Calculated properties

compound; space group; functional; remark; bulk modulus B0 [GPa]
CuNiBa₂; Amm2, #38; MACE-MPA-0 (machine-learned potential); doubtful: it relaxed to a cell whose proportions differ from the given one's by over 8%; 12
Bi₂CaO₆; P3̄1m, #162; PBEsol; -; 87
PdIrO₄; Cmmm, #65; HSE06; -; 265
HfAgSb; P4/nmm, #129; PBEsol; -; 79